r²SCAN+rVV10 gives Al(110) (Fm3̄m) on CoGa(110) (Pm3̄m) a separation work of 3.29 J m-2, a shortest film–substrate distance of 2.43 Å and a contact potential difference V_CPD of -0.768 eV.

r²SCAN+rVV10 predicts that Al(111) (Fm3̄m) on Cu(111) (Fm3̄m), fit 3 has a separation work of 2.98 J m-2, a shortest film–substrate distance of 2.36 Å and a contact potential difference V_CPD of -0.817 eV.

r²SCAN+rVV10 gives Pm-3m ScAl3(100) on P63mc BeO(11-20) (remark: this method failed a lab check: work of separation) a separation work of 0.561 J m-2.

r²SCAN+rVV10 gives Nb₂AlC(0001) (P6₃/mmc) on TaN(100) (Fm3̄m), fit 2 a separation work of 3.73 J m-2, a shortest film–substrate distance of 2.11 Å and a contact potential difference V_CPD of 1.68 eV.